DFT results

1. Ba4Nb2TeO12 in R3m, No. 160, T/K = 600: r2SCAN meta-GGA a-axis κph within one 100 nm crystallite 1.5 W/(m K), b-axis lattice thermal conductivity of a single 100 nm grain 1.5 W/(m K), lattice contribution to the thermal conductivity along c within one grain of size 100 nm 1.0 W/(m K)
2. Ag2FeGeSe4 in Pmn2_1, No. 31, T/K = 300: r2SCAN meta-GGA a-axis κph within one 100 nm crystallite 0.77 W/(m K), b-axis lattice thermal conductivity of a single 100 nm grain 0.49 W/(m K), lattice contribution to the thermal conductivity along c within one grain of size 100 nm 0.67 W/(m K)
3. α-NbO(PO4), T/K = 300: r2SCAN meta-GGA a-axis κph within one 100 nm crystallite 7.9 W/(m K), b-axis lattice thermal conductivity of a single 100 nm grain 7.9 W/(m K), lattice contribution to the thermal conductivity along c within one grain of size 100 nm 4.8 W/(m K)
4. AgAuGa2O4 in P-6m2, No. 187, T/K = 300: r2SCAN meta-GGA a-axis κph within one 100 nm crystallite 14 W/(m K), b-axis lattice thermal conductivity of a single 100 nm grain 14 W/(m K), lattice contribution to the thermal conductivity along c within one grain of size 100 nm 9.0 W/(m K)
5. Rb2NaRhH6 in P-3m1, No. 164, T/K = 300: r2SCAN meta-GGA a-axis κph within one 100 nm crystallite 1.9 W/(m K), b-axis lattice thermal conductivity of a single 100 nm grain 1.9 W/(m K), lattice contribution to the thermal conductivity along c within one grain of size 100 nm 3.6 W/(m K)
6. TbCuB5O10 in Ibam, No. 72, T/K = 300: r2SCAN meta-GGA a-axis κph within one 100 nm crystallite 2.1 W/(m K), b-axis lattice thermal conductivity of a single 100 nm grain 3.8 W/(m K), lattice contribution to the thermal conductivity along c within one grain of size 100 nm 6.5 W/(m K)
7. PbCl2-type ThS2 in Pnma, at 600 K: r2SCAN meta-GGA a-axis κph within one 100 nm crystallite 1.2 W/(m K), b-axis lattice thermal conductivity of a single 100 nm grain 1.2 W/(m K), lattice contribution to the thermal conductivity along c within one grain of size 100 nm 0.98 W/(m K)
8. RbTbSe2 in R-3m, No. 166, T/K = 300: r2SCAN+rVV10 a-axis κph within one 100 nm crystallite 3.1 W/(m K), b-axis lattice thermal conductivity of a single 100 nm grain 3.1 W/(m K), lattice contribution to the thermal conductivity along c within one grain of size 100 nm 1.6 W/(m K)
9. Ni2Ge3O8 in C2/m, at 600 K: r2SCAN+U a-axis κph within one 100 nm crystallite 3.6 W/(m K), b-axis lattice thermal conductivity of a single 100 nm grain 6.5 W/(m K), lattice contribution to the thermal conductivity along c within one grain of size 100 nm 6.7 W/(m K)
10. Au2SeS in Cm, at 300 K: r2SCAN+rVV10 a-axis κph within one 100 nm crystallite 1.6 W/(m K), b-axis lattice thermal conductivity of a single 100 nm grain 11 W/(m K), lattice contribution to the thermal conductivity along c within one grain of size 100 nm 5.3 W/(m K)
11. TiVO4 in Cm, No. 8, T/K = 300: r2SCAN+U a-axis κph within one 100 nm crystallite 5.4 W/(m K), b-axis lattice thermal conductivity of a single 100 nm grain 10 W/(m K), lattice contribution to the thermal conductivity along c within one grain of size 100 nm 11 W/(m K)
12. Mg3WN4 in Pmn2_1, No. 31, T/K = 300: r2SCAN meta-GGA a-axis κph within one 100 nm crystallite 15 W/(m K), b-axis lattice thermal conductivity of a single 100 nm grain 10 W/(m K), lattice contribution to the thermal conductivity along c within one grain of size 100 nm 19 W/(m K)